Calculated properties

Compound	System	Functional	Remark	Thermochemical threshold E_th(0 K) [eV]
gas-phase ion-pair formation e⁻ + GeMe3(OPh) → GeMe2(OPh)⁺ + CH3⁻ + e⁻	-	r2SCAN-D4//ωB97X-D3(BJ)	not checked against measurements	9.72
gas-phase dissociative ionization e⁻ + AlCl3(NMe3) → AlCl2(NMe3) + Cl⁺ + 2 e⁻	-	B2GP-PLYP-D3(BJ)//ωB97X-D3(BJ)	not checked against measurements	18.27
gas-phase dissociative electron attachment e⁻ + Te(tBu)F → TeF⁻ + tBu	-	B2GP-PLYP-D3(BJ)//ωB97X-D3(BJ)	not checked against measurements	0.05
AsH3⁺ + NbCl5 + 2e⁻ fragmentation channel of gas-phase NbCl5(AsH3) under electron impact	-	PBE0-D3(BJ)//ωB97X-D3(BJ)	not checked against measurements	10.17
the gas-phase dissociative electron attachment e⁻ + C6F6 → C6F5 + F⁻	parent molecule: hexafluorobenzene	ωB97M-V//ωB97X-D3(BJ)	not checked against measurements	1.97
the gas-phase ion-pair formation e⁻ + PtBr(CO)2 → PtBr(CO)⁻ + CO⁺ + e⁻	-	r2SCAN-D4//ωB97X-D3(BJ)	not checked against measurements	11.61
gas-phase dissociative ionization e⁻ + SeMe(NCO) → SeMe + NCO⁺ + 2 e⁻	-	CCSD(T)//ωB97X-D3(BJ)	not checked against measurements	14.30
gas-phase dissociative electron attachment e⁻ + HfCl2(OtBu) → HfCl2 + OtBu⁻	-	ωB97M-V//ωB97X-D3(BJ)	not checked against measurements	3.47
gas-phase dissociative ionization e⁻ + AlH(NHMe) → Al(NHMe) + H⁺ + 2 e⁻	-	CCSD(T)//ωB97X-D3(BJ)	not checked against measurements	15.38
gas-phase dissociative ionization e⁻ + MeNH2 → CH3 + NH2⁺ + 2 e⁻	parent molecule: methylamine	B2GP-PLYP-D3(BJ)//ωB97X-D3(BJ)	this method's mean absolute error is over its lab check's limit	14.54
gas-phase dissociative ionization e⁻ + 4-CF3C6H4NH2 → C7H5F3N⁺ (SMILES [NH]c1ccc(C(F)(F)F)cc1) + H + 2 e⁻	parent molecule: 4-(trifluoromethyl)aniline	B2GP-PLYP-D3(BJ)//ωB97X-D3(BJ)	this method's mean absolute error is over its lab check's limit	12.33
gas-phase dissociative ionization e⁻ + ZnMe(vinyl) → ZnMe⁺ + C2H3 + 2 e⁻	-	B2GP-PLYP-D3(BJ)//ωB97X-D3(BJ)	not checked against measurements	10.70
gas-phase dissociative electron attachment e⁻ + P(vinyl)2 → P(vinyl)⁻ (rearranged) + C2H3	-	PBE0-D3(BJ)//ωB97X-D3(BJ)	not checked against measurements	2.45
the gas-phase ion-pair formation e⁻ + SiH3(NMe2) → SiH2(NMe2)⁺ + H⁻ + e⁻	-	ωB97M-V//ωB97X-D3(BJ)	not checked against measurements	9.22
electron-impact dissociative attachment of SiCl2(CO) gas forming SiCl(CO) and Cl⁻	-	PBE0-D3(BJ)//ωB97X-D3(BJ)	not checked against measurements	0.05
the gas-phase dissociative electron attachment e⁻ + SiF2(NMe2) → SiF(NMe2) + F⁻	-	ωB97M-V//ωB97X-D3(BJ)	not checked against measurements	0.98